| compound | symmetry | functional | result | measured |
|---|---|---|---|---|
| Mg12Cd2Zn4Ni3O21 | Cm | r2SCAN+U | calculated E_g 2.26 eV | - |
| Y10O10Te3SCl2 | R3m | r2SCAN+rVV10 | net magnetic moment μ 0.00 μB/atom | - |
| Sn2SiO4 | P2/c | r2SCAN+rVV10 | ΔH_f -2.08 eV/atom | - |
| CuSO4·H2O | P-1 | r2SCAN+U | shear modulus 22 GPa; E 57 GPa | - |
| copper palladium oxide Cu2PdO3 | C2/c | r2SCAN+U | max. atomic moment 0.64 μ_B; saturation magnetization 0.00 T; magnetic energy difference ΔE = E_other − E_FM (lowest-energy other order) -21 meV per magnetic atom | - |
| α-SnSe | - | r2SCAN+rVV10 | calculated density 6.04 g/cm3; cohesive energy E_c 3.56 eV/atom | density = 6.179 g/cm³ (273 K), cohesive energy = 619 kJ/mol (heats of formation) |
| barium manganese iron fluoride BaMn3FeF11 | R3c | DFT-HSE06 | calculated E_g 2.49 eV | - |
| Fe15Al4Ge4O32 | R3 | DFT-r2SCAN | calculated density 5.08 g/cm3; signed distance to the hull of all other phases (positive above) 54 meV/atom; cohesive energy E_c 5.36 eV/atom | - |
| Cu2C3S3 | P-1 | DFT-r2SCAN | K_0 62 GPa | - |
| copper iron niobium oxide CuFeNbO6 | P21 | r2SCAN+U | ΔH_f -1.78 eV/atom | - |
| indium titanium iridium oxide InTiIrO5 | P-1 | r2SCAN+U | average volume per atom 11.6 Å3/atom | - |
| ordered Mg0.5Hg0.5O | R-3m | r2SCAN+rVV10 | calculated density 8.12 g/cm3; cohesive energy E_c 3.80 eV/atom | - |